Computed values

According to r2SCAN+rVV10, W(110) on ZnO(10−10) (wurtzite structure) (remark: this method failed a lab check: a work of adhesion's change between two substrates) has a work of interfacial separation per unit area of 2.36 J/m2, a W_adh (upper limit 2 × metal surface energy) of 2.36 J/m2 and a contact angle of 113 °. According to r2SCAN+rVV10, tetragonal In (110) on top of tetragonal FeNi (001) has an interface separation energy of 2.72 J/m2, a smallest cross-interface atomic separation of 2.51 angstrom and an interfacial contact potential of -0.466 eV. At the r2SCAN+rVV10 level, trigonal Li2CeP2 (0001) on top of cubic GaAs (111)B shows an interface separation energy of 1.10 J/m2, a smallest cross-interface atomic separation of 2.45 angstrom and an interface dipole of -2.27 eV. According to r2SCAN+rVV10, Sn (100)/CaO (110) (remark: this method failed a lab check: a work of adhesion's change between two substrates) has a work of interfacial separation per unit area of 1.13 J/m2, a W_adh (upper limit 2 × metal surface energy) of 1.13 J/m2 and a contact angle of 25.6 °. At the r2SCAN+rVV10 level, tetragonal YSi2 (001) on top of monoclinic NbSb2 (20-1) shows an interface separation energy of 1.19 J/m2, a smallest cross-interface atomic separation of 2.55 angstrom and an interfacial contact potential of -0.194 eV. At the r2SCAN+rVV10 level, tetragonal MnF2 (100) on top of orthorhombic Ca3SiO (001) shows an interface separation energy of 1.33 J/m2, a smallest cross-interface atomic separation of 2.16 angstrom and an interface dipole of 2.43 eV. At the r2SCAN+rVV10 level, Cmcm Hf3AlN(001) on P42/nmc Nb4O5(201) shows an interface separation energy of 3.13 J/m2, a smallest cross-interface atomic separation of 1.82 angstrom and an interfacial contact potential of 0.358 eV. At the r2SCAN+rVV10 level, monoclinic Hf2Te (100) on top of orthorhombic TiSi (110) shows an interface separation energy of 1.90 J/m2, a smallest cross-interface atomic separation of 2.66 angstrom and an interfacial contact potential of -0.0184 eV. At the r2SCAN+rVV10 level, hexagonal SrCuAs (10-10) on top of cubic BaSnO3 (100) shows an interface separation energy of 1.40 J/m2, a smallest cross-interface atomic separation of 2.14 angstrom and an interface dipole of 0.0138 eV. According to r2SCAN+rVV10, orthorhombic Ni2Si (001) on top of cubic TiC (100) has an interface separation energy of 3.07 J/m2, a smallest cross-interface atomic separation of 1.85 angstrom and an interfacial contact potential of 0.0345 eV. At the r2SCAN+rVV10 level, F-43m CdTe(110) on Pnma BaCu2Se2(100) shows an interface separation energy of 0.575 J/m2, a smallest cross-interface atomic separation of 2.53 angstrom and an interface dipole of -0.156 eV. At the r2SCAN+rVV10 level, rhombohedral CaCN2 (01-12) on top of orthorhombic Ca3GeO (001) shows an interface separation energy of 0.675 J/m2, a smallest cross-interface atomic separation of 2.40 angstrom and an interface dipole of -0.401 eV. At the r2SCAN+rVV10 level, orthorhombic Cu2CdGeS4 (110) on top of cubic Cu2O (111) shows an interface separation energy of 1.00 J/m2, a smallest cross-interface atomic separation of 2.03 angstrom and an interface dipole of -0.0480 eV. At the r2SCAN+rVV10 level, Im-3m Li(111) on P4/mbm Nb3B2(110), fit 2 shows an interface separation energy of 2.84 J/m2, a smallest cross-interface atomic separation of 2.26 angstrom and an interfacial contact potential of -1.90 eV. According to r2SCAN+rVV10, Pnnm PtGe2(110) on P63/mmc Er(10-10) has an interface separation energy of 3.30 J/m2, a smallest cross-interface atomic separation of 2.71 angstrom and an interfacial contact potential of 0.883 eV. At the r2SCAN+rVV10 level, tetragonal Nb5Te4 (110) on top of tetragonal BaTiO3 (210) (remark: this method failed a lab check: work of separation) shows an interface separation energy of 0.844 J/m2. At the r2SCAN+rVV10 level, Fd-3m YNi2(111) on Fm-3m Cu(100), fit 4 shows an interface separation energy of 3.07 J/m2, a smallest cross-interface atomic separation of 2.40 angstrom and an interfacial contact potential of -0.887 eV. At the r2SCAN+rVV10 level, I41/amd Sn(100) on Pm-3m ScAl3(111) shows an interface separation energy of 1.67 J/m2, a smallest cross-interface atomic separation of 2.80 angstrom and an interfacial contact potential of -0.132 eV. At the r2SCAN+rVV10 level, Ru (0001)/LaAlO3 (11−20) (remark: this method failed a lab check: a work of adhesion's change between two substrates) shows a work of interfacial separation per unit area of 1.47 J/m2, a W_adh (upper limit 2 × metal surface energy) of 1.47 J/m2 and a contact angle of 123 °. According to r2SCAN+rVV10, I4/mmm TiAl3(001) on P6/mmm ThIr5(0001) has an interface separation energy of 5.77 J/m2, a smallest cross-interface atomic separation of 2.47 angstrom and an interfacial contact potential of -1.16 eV. At the r2SCAN+rVV10 level, Fm-3m CaS(100) on R-3m Ba3V2O8(01-12) shows an interface separation energy of 0.656 J/m2, a smallest cross-interface atomic separation of 2.38 angstrom and an interface dipole of 1.03 eV. At the r2SCAN+rVV10 level, cubic YN (100) on top of cubic MgO (100) shows an interface separation energy of 0.519 J/m2, a smallest cross-interface atomic separation of 2.54 angstrom and an interface dipole of 0.169 eV. According to r2SCAN+rVV10, orthorhombic SrGa2Te4 (010) on top of InSe (0001) (P63/mmc) has an interface separation energy of 0.254 J/m2, a smallest cross-interface atomic separation of 3.33 angstrom and an interface dipole of -0.128 eV. According to r2SCAN+rVV10, cubic ZnSe (110) on top of trigonal Si3N4 (10-10) has an interface separation energy of 1.29 J/m2, a smallest cross-interface atomic separation of 1.93 angstrom and an interface dipole of 1.27 eV.